First-principles data

DD-RSH-CAM gives a Bi-for-Y substitution (Bi(Y)) in rhombohedral YOF in R-3m (remark: a further charge may be stable; the carriers may be the host's own; a charge may not be stable) a highest stable charge of 2 e.
DD-RSH-CAM gives a Zr-for-Mg substitution (Zr(Mg)) in MgZnSe2 in P-4m2 (chemically ordered alloy) a highest stable charge of 2 e and a lowest stable charge of 0.00 e.